Crystal & System & Theory & Remark & Mean number of bonds to the surface [per molecule] & Mean bond length from the molecule's O to the surface's Au [Å] \\
\hline
bare Au(111) & ordered monolayer of the phosphonic acid C6H2F5O3P (R-PO(OH)2 → RPO3H* + ½ H2, R = pentafluorophenyl), 3.92 molecules per nm², 2 per cell & rev-vdW-DF2 & without the herringbone reconstruction & 2 & 2.31 \\